First-principles data

We ran ωB97M-V//ωB97X-D3(BJ) on gaseous IrOCl⁻ (doublet, anion of: chlorooxoiridium) (remark: a ground state's spin is unsure) and found that its change in electronic energy from doublet to quartet is 0.08 eV.

When Hf-substituted rutile TiO$_2$ (1 Hf_Ti per 8-f.u. cell) (P1 structure, (110) film constrained to the RuO$_2$ lattice) is calculated with DFT-PBEsol (remark: not checked against measurements; for one orientation of the dopants), the frequency of the lowest optical mode at Γ in the 24-atom cell without LO-TO splitting is 34 cm^-1 and the frequency of the highest zone-center optical mode (24 atoms per cell, no LO/TO splitting) is 853 cm^-1.